First-principles data

r²SCAN gives substitutional Be in lonsdaleite Ge (6.25% Be) a reflectance R at λ = 589 nm of 35.56 %, a refractive index n (λ = 589 nm) of 3.813, a k (589 nm) of 0.708, a refractive index n (λ = 193 nm) of 0.994 and a k (193 nm) of 2.664. MACE-MPA-0 (machine-learned potential) predicts that substitutional Cu on the Ni site in hexagonal HfNiP in P-6m2 (1 in 12) has a substitutional energy of 1.12 eV.